DFT results

SrNiO₃(001) surface in No. 62, 8.0 Å thick layer
functional: DFT (PBEsol)
surface energy: 0.9 J/m2

Ni₂As(111) surface in No. 225, 6.2 Å thick layer
functional: r2SCAN meta-GGA
surface energy: 0.6 J/m2

MgAgCu(001) surface in No. 129, 10.0 Å thick layer
functional: HSE06 hybrid DFT
remark: doubtful: it includes the strain energy of another functional's geometry
surface energy: 0.9 J/m2

La2PtGa in P21/m, (100) surface, 17.1 Å film
functional: HSE06 hybrid DFT
remark: doubtful: it includes the strain energy of another functional's geometry
surface energy: 0.9 J/m2

Ag₃GaAl₂(010) surface in No. 59, 4.4 Å thick layer
functional: HSE06 hybrid DFT
remark: doubtful: it includes the strain energy of another functional's geometry
surface energy: 1.1 J/m2

GeSc₂Te₄(100) surface in No. 119, 5.9 Å thick layer
functional: PET-MAD-S 1.6 (machine-learned potential)
surface energy: 0.2 J/m2

V₃W(110) surface in No. 225, 10.6 Å thick layer
functional: LDA+SOC
surface energy: 3.0 J/m2

BeGeN₂(010) surface in No. 33, 14.8 Å thick layer
functional: optB86b-vdW
remark: doubtful: it includes the strain energy of another functional's geometry
surface energy: 2.3 J/m2

BaSnBi2 in Cmcm, (010) surface, 12.3 Å film
functional: HSE06 hybrid DFT
remark: doubtful: it includes the strain energy of another functional's geometry
surface energy: 0.4 J/m2

TiAu₉(010) surface in No. 12, 6.0 Å thick layer
functional: HSE06 hybrid DFT
remark: doubtful: it includes the strain energy of another functional's geometry
surface energy: 1.2 J/m2

CaAgCuSi2 in I-4m2, (100) surface, 8.2 Å film
functional: AM05
surface energy: 1.3 J/m2

ordered PbS₀.₅Te₀.₅(001) surface in No. 12, 21.5 Å thick layer
functional: r2SCAN+rVV10
remark: doubtful: it includes the strain energy of another functional's geometry
surface energy: 0.5 J/m2

vacancy-ordered double perovskite K₂TiCl₆(111) surface in No. 225, 22.5 Å thick layer
functional: SevenNet-l3i5 (machine-learned potential)
surface energy: 0.0 J/m2

SrInP in Pnma, (100) surface, 11.1 Å film
functional: DFT (PBEsol)
surface energy: 0.8 J/m2

Ta₃Al(010) surface in No. 63, 4.7 Å thick layer
functional: r2SCAN+rVV10+SOC
remark: doubtful: it includes the strain energy of another functional's geometry
surface energy: 2.7 J/m2

TiPt(001) surface in No. 62, 10.9 Å thick layer
functional: PET-OMAD-S (machine-learned potential)
surface energy: 2.1 J/m2